DFT results

Within MACE-MPA-0 (machine-learned potential), a neutral Pt vacancy in ZrPtSe3Te (P3m1) (24-atom cell, from the pure elements) (remark: doubtful: it includes the strain energy of another functional's geometry) is found to have a formation energy of 2.85 eV.